Simulation summary

- Ba3 Pt7 Sn2 (No. 12), C_i^{×} defect, 36-atom host supercell: TM near-Fermi-level density of states (DOS, window half-width ≈ 0.4 eV) 0.399 states/eV per atom
- Nb1 Si2 Ta1 Y2 (No. 115), Nb_i^{×} defect, 24-atom host supercell: HSE12 near-Fermi-level density of states (DOS, window half-width ≈ 0.4 eV) 0.542 states/eV per atom
- Ba2 Ge1 Pt6 Sn1 (No. 12), Ge_Pt^{×} defect (site 2 of 2), 30-atom host supercell: DFT-HSE06 near-Fermi-level density of states (DOS, window half-width ≈ 0.4 eV) 0.324 states/eV per atom
- Li3Tl (Fm-3m), neutral Li vacancy (next to 4 Li and 4 Tl), 32-atom cell: BLYP near-Fermi-level density of states (DOS, window half-width ≈ 0.4 eV) 0.405 states/eV per atom
- Ag4PdSn (C2): DFT-r2SCAN near-Fermi-level density of states (DOS, window half-width ≈ 0.4 eV) 0.258 states/eV per atom
- Cu11 La1 Ni1 (No. 2), Vac_Cu^{×} defect (next to 12 Cu, 1 La and 1 Ni), 26-atom host supercell: DFT-r2SCAN near-Fermi-level density of states (DOS, window half-width ≈ 0.4 eV) 0.368 states/eV per atom
- Ba1 Cu1 La1 O4 (No. 107), Cd_Cu defect, on 1 of 5 sublattice sites: DFT-PBEsol (remark: doubtful: the average over energy may be far from the value at the Fermi level itself, and can even change the other way) near-Fermi-level density of states (DOS, window half-width ≈ 0.4 eV) 0.273 states/eV per atom
- Mg4 Rh5 Sc1 (No. 123), Ca_Mg defect (next to 5 Mg, 8 Rh and 1 Sc), on 1 of 16 sublattice sites: DFT-HSE06 near-Fermi-level density of states (DOS, window half-width ≈ 0.4 eV) 0.342 states/eV per atom
- Ca2 Ge3 In1 Ir4 (No. 21), As_Ge defect (5-fold site), on 1 of 9 sublattice sites: HISS near-Fermi-level density of states (DOS, window half-width ≈ 0.4 eV) 0.248 states/eV per atom
- Al4 Mo1 Ti1 (No. 119): DFT-r2SCAN near-Fermi-level density of states (DOS, window half-width ≈ 0.4 eV) 0.570 states/eV per atom
- Ge6 Mo3 Si2 Ta1 (No. 6), W_Mo defect (next to 5 Ge and 4 Si), on 1 of 6 sublattice sites: DFT-HSE06 near-Fermi-level density of states (DOS, window half-width ≈ 0.4 eV) 0.162 states/eV per atom
- Ca4 Ga2 In2 N3 P1 (No. 107): DFT-r2SCAN (remark: doubtful) near-Fermi-level density of states (DOS, window half-width ≈ 0.4 eV) 0.157 states/eV per atom
- Pt5 Zn3 (No. 65), Zn_Pt^{×} defect (site 1 of 3), 32-atom host supercell: DFT-HSE06 near-Fermi-level density of states (DOS, window half-width ≈ 0.4 eV) 0.326 states/eV per atom
- 4Hb-tantalum disulfide, I_S defect (site 1 of 2), on 1 of 24 sublattice sites: r2SCAN+D3(BJ) near-Fermi-level density of states (DOS, window half-width ≈ 0.4 eV) 0.529 states/eV per atom
- Bi1 Ca1 Pd6 (No. 123), Ti_Ca defect, on 1 of 4 sublattice sites: optB88-vdW near-Fermi-level density of states (DOS, window half-width ≈ 0.4 eV) 0.485 states/eV per atom
- vanadium (No. 229), Na_V defect, on 1 of 32 sublattice sites: HSE12s near-Fermi-level density of states (DOS, window half-width ≈ 0.4 eV) 1.199 states/eV per atom
- Cu1 Ni1 Sn2 (No. 51): HSE12 near-Fermi-level density of states (DOS, window half-width ≈ 0.4 eV) 0.335 states/eV per atom
- Au1 Ge3 Sr2 (No. 69), Vac_Sr^{×} defect (next to 4 Au and 8 Ge), 24-atom host supercell: optB88-vdW near-Fermi-level density of states (DOS, window half-width ≈ 0.4 eV) 0.331 states/eV per atom
- Ca2 Pd6 Si1 (No. 166), Pb_Si defect, on 1 of 4 sublattice sites: DFT-HSE06 near-Fermi-level density of states (DOS, window half-width ≈ 0.4 eV) 0.198 states/eV per atom
- HfTi4C2N3 (C2/m), neutral N vacancy (next to 2 Hf and 4 Ti), 30-atom cell: r2SCAN+SOC near-Fermi-level density of states (DOS, window half-width ≈ 0.4 eV) 0.315 states/eV per atom
- ZrGaAl2 (I4/mmm), neutral Al-on-Zr antisite, 36-atom cell: v2-sregTM near-Fermi-level density of states (DOS, window half-width ≈ 0.4 eV) 0.321 states/eV per atom
- Ni4 Sb4 Sr3 (No. 121): optB88-vdW near-Fermi-level density of states (DOS, window half-width ≈ 0.4 eV) 0.683 states/eV per atom
- Be12 Pd1 (No. 139), Ag_Pd defect, on 1 of 4 sublattice sites: DFT-PBEsol near-Fermi-level density of states (DOS, window half-width ≈ 0.4 eV) 0.181 states/eV per atom
- As1 Bi2 P1 Sc4 (No. 10), Bi_P^{×} defect, 32-atom host supercell: DFT-PBEsol near-Fermi-level density of states (DOS, window half-width ≈ 0.4 eV) 0.378 states/eV per atom
- Ba5 O14 V5 (No. 164), Y_Ba defect (9-fold site), on 1 of 5 sublattice sites: DFT-r2SCAN (remark: doubtful) near-Fermi-level density of states (DOS, window half-width ≈ 0.4 eV) 0.299 states/eV per atom, spin polarization ratio near the Fermi energy 29.10 %, net spin magnetization integrated over the cell 4.887 Bohr magnetons, maximum spin magnetic moment on a single atom 1.958 Bohr magnetons
- Al3 Co1 Ir1 Ni1 Zr3 (No. 143), Ir_Al^{×} defect, 27-atom host supercell: DFT-r2SCAN near-Fermi-level density of states (DOS, window half-width ≈ 0.4 eV) 0.605 states/eV per atom
- Al3 Hf3 Ni1 Pt2 (No. 157), Ni_Pt^{×} defect, 27-atom host supercell: DFT-PBEsol near-Fermi-level density of states (DOS, window half-width ≈ 0.4 eV) 0.388 states/eV per atom
- Al8 Mg1 Ni4 (No. 12), Ni_Al^{×} defect (14-fold site), 26-atom host supercell: MGGAC near-Fermi-level density of states (DOS, window half-width ≈ 0.4 eV) 0.361 states/eV per atom
- Ag1 Al7 (No. 123): r2SCAN+D3(BJ)+SOC (remark: doubtful) near-Fermi-level density of states (DOS, window half-width ≈ 0.4 eV) 0.336 states/eV per atom
- Ir2 Sn1 U2 (No. 127), Vac_U^{×} defect, 30-atom host supercell: r2SCAN-L near-Fermi-level density of states (DOS, window half-width ≈ 0.4 eV) 1.369 states/eV per atom, spin polarization ratio near the Fermi energy 46.98 %, net spin magnetization integrated over the cell 17.27 Bohr magnetons, maximum spin magnetic moment on a single atom 1.797 Bohr magnetons
- Ir1 Pd1 Pt6 (No. 123), Vac_Ir^{×} defect, 32-atom host supercell: DFT-PBEsol near-Fermi-level density of states (DOS, window half-width ≈ 0.4 eV) 1.418 states/eV per atom
- Ag9Cu3Sn4 (Pm), Ge substituting for Sn (site 4 of 4), 1 in 8: DFT-r2SCAN near-Fermi-level density of states (DOS, window half-width ≈ 0.4 eV) 0.278 states/eV per atom